1. monoclinic VSnS2Se2 (C2/m): DFT-LDA N(E) within ~0.2 eV of EF 0.547 states/eV per atom, spin polarisation near the Fermi level 56.71 %, largest atomic spin magnetic moment 0.912 μ_B